Calculated properties

bond-order (force field) gives zinc-blende CdSe (space group F-43m) (-3% uniaxial strain along [001]) a lowest optical phonon at the zone centre (negative if imaginary) of 226.6 cm⁻¹.
PET-OMat-S (machine-learned potential) predicts that hcp Cu has a lowest optical phonon at the zone centre (negative if imaginary) of 101.7 cm⁻¹.
PBEsol gives a two-dimensional crystal of Cu<sub>2</sub>WS<sub>4</sub> (+4% uniaxial strain in its plane, at right angles to a shortest lattice vector) a lowest optical phonon at the zone centre (negative if imaginary) of 95.34 cm⁻¹.
PBE predicts that NaLiClBr (space group #160) (-1.5% uniaxial strain along [0001]) has a lowest optical phonon at the zone centre (negative if imaginary) of 81.72 cm⁻¹, a mean electronic relative permittivity of 2.908, a long-wavelength refractive index (mean over directions) of 1.705 and a birefringence (extraordinary less ordinary index) of -0.012.
PBE gives ZnS (space group P3m1) a lowest optical phonon at the zone centre (negative if imaginary) of 33.11 cm⁻¹, a mean electronic relative permittivity of 5.934, a long-wavelength refractive index (mean over directions) of 2.436 and a birefringence (extraordinary less ordinary index) of 0.006. When ZnS (wurtzite, P63mc) is measured, the size of the birefringence is 0.004 (single crystal, at 1400 nm). When ZnS (zincblende, F-43m) is measured, the electronic permittivity is 5.14 and the refractive index is 2.37 (average index).
AM05 predicts that C15 TaV2 (space group Fd-3m) has a lowest optical phonon at the zone centre (negative if imaginary) of 158.1 cm⁻¹.
PBE+D3(BJ) predicts that Bi<sub>2</sub>O<sub>2</sub>Se (space group #139) (-3% uniaxial strain along [001]) has a lowest optical phonon at the zone centre (negative if imaginary) of 45.84 cm⁻¹.
optB88-vdW predicts that alpha-GeTe (space group R3m) has a lowest optical phonon at the zone centre (negative if imaginary) of 118.9 cm⁻¹.
PET-OMAD-S (machine-learned potential) predicts that In2SbAs (space group P-4m2) has a lowest optical phonon at the zone centre (negative if imaginary) of 43.48 cm⁻¹.
PBEsol gives ordered Hf<sub>0.5</sub>Zr<sub>0.5</sub>N (space group #123) (+1.6% biaxial strain in the (001) plane) a lowest optical phonon at the zone centre (negative if imaginary) of 172.2 cm⁻¹.
MACE-MPA-0 (machine-learned potential) gives TiReB (space group Fmmm) a lowest optical phonon at the zone centre (negative if imaginary) of -275.6 cm⁻¹.
PBE+D3(BJ) predicts that TaS<sub>2</sub> (space group #194) (on the lattice of TaSe2) has a lowest optical phonon at the zone centre (negative if imaginary) of 12.69 cm⁻¹.
PET-OMat-S+D3(BJ) (machine-learned potential) predicts that zinc-blende InAs (space group #216) (-0.75% uniaxial strain along [111]) has a lowest optical phonon at the zone centre (negative if imaginary) of 209.5 cm⁻¹.
PET-OMat-S (machine-learned potential) predicts that CoCuAl<sub>3</sub> (space group #107) has a lowest optical phonon at the zone centre (negative if imaginary) of 97.19 cm⁻¹.
PBEsol gives Pt<sub>2</sub>Si (space group #139) (+1.2% uniaxial strain along [100]) a lowest optical phonon at the zone centre (negative if imaginary) of 139.2 cm⁻¹.
MACE-MPA-0 (machine-learned potential) predicts that In2Ga3Al3N8 (space group Pm) has a lowest optical phonon at the zone centre (negative if imaginary) of 83.94 cm⁻¹.
PBEsol gives a two-dimensional crystal of BiSbSe<sub>3</sub> a lowest optical phonon at the zone centre (negative if imaginary) of 45.40 cm⁻¹.
WC predicts that layered LiNbO<sub>2</sub> (+1% biaxial strain in the (0001) plane, other dimensions held) has a lowest optical phonon at the zone centre (negative if imaginary) of 63.68 cm⁻¹.
PBEsol+D3 predicts that wurtzite GaAs (+3% biaxial strain in the (0001) plane, other dimensions held) has a lowest optical phonon at the zone centre (negative if imaginary) of 53.21 cm⁻¹.
r2SCAN+rVV10 predicts that NbW<sub>3</sub>Se<sub>8</sub> (space group #187) (+1% biaxial strain in the (0001) plane) has a lowest optical phonon at the zone centre (negative if imaginary) of 14.53 cm⁻¹.
PBEsol gives SrTiO<sub>3</sub> (space group #99) (remark: doubtful) a lowest optical phonon at the zone centre (negative if imaginary) of -41.45 cm⁻¹.
r2SCAN predicts that Pb<sub>4</sub>C<sub>3</sub>Ge (space group #115) has a lowest optical phonon at the zone centre (negative if imaginary) of 32.95 cm⁻¹.
SevenNet-0 (machine-learned potential) predicts that FeMnPtNi (space group #10) (remark: not the ground state) has a lowest optical phonon at the zone centre (negative if imaginary) of -39.91 cm⁻¹.
PET-OMat-S (machine-learned potential) gives ordered AgSe<sub>0.5</sub>Te<sub>0.5</sub> (space group #166) a lowest optical phonon at the zone centre (negative if imaginary) of -28.62 cm⁻¹.